Computed values

formula	symmetry	system	theory	remark	result
omega-phase titanium	-	substitutional Pd atom (PdTi) (11-fold site), 1 in every 36 substituted	mBEEF	doubtful: it includes the strain energy of another functional's geometry	substitutional energy -0.71 eV
Ba2Ru7O18	P-1	Mn substituting for Ru (site 3 of 4), 1 in 7	r²SCAN	doubtful	spin polarization ratio near the Fermi energy -30.82 %; net spin magnetic moment per cell 7.051 μ_B; maximum local spin moment 2.535 μ_B
Al₅RhIr₄	P4/mmm	-	DFT-LDA	doubtful: it includes the strain energy of another functional's geometry	enthalpy of formation -0.99 eV/atom
ZnCo5Al3Si6	P31m	far pair	HSE	doubtful: it includes the strain energy of another functional's geometry	defect pairing energy (negative when pairing is favourable) 0.738 eV
Co₂YSi₂	I4/mmm	neutral vacancy on the Co sublattice (VCo), 25-atom simulation cell	r²SCAN	-	DOS near E_F (about ±0.4 eV) 0.490 states/eV per atom
kesterite-type CZTSe	-	Te replacing Cu (TeCu) (site 1 of 2), 1 in every 8 substituted	r²SCAN+D3(BJ)+SOC	doubtful: it includes the strain energy of another functional's geometry	substitutional energy 2.41 eV
BPSe₄	I-4	neutral vacancy on the P sublattice (VP), 30-atom simulation cell	r²SCAN	-	net spin magnetic moment per cell 0.998 μ_B; maximum local spin moment 0.112 μ_B
WTi₅Ge₂Si₂(100) surface	Cmmm	slab thickness = 3.5 Å	HSEsol	-	calculated E_g 0.00 eV
SnFe₃Mg₂	R-3m	Cd replacing Mg (CdMg), 1 in every 8 substituted	GGA-PBEsol	-	lattice parameter along the a axis 5.024 angstrom; c-axis lattice parameter 12.73 angstrom; average distance from the dopant site to its 16 nearest neighbors 3.020 angstrom; change in cell volume per atom 0.154 %
Ni₅V₄	I4/mmm	Zn replacing Ni (Zn(Ni)) (next to 8 Ni and 4 V), 1 in every 15 substituted	BEEF-vdW	-	DOS near E_F (about ±0.4 eV) 1.151 states/eV per atom
Ga₂PdRhLa	I-4m2	Ag replacing Pd (AgPd), 1 in every 5 substituted	PET-MAD-S 1.6 (machine-learned potential)	doubtful: it relaxed to a cell whose proportions differ from the given one's by over 8%	substitutional energy 1.20 eV
Cd3Zn2S3Te2	Cm	(010) surface, 4.2 Å film	r²SCAN	-	IP 5.97 eV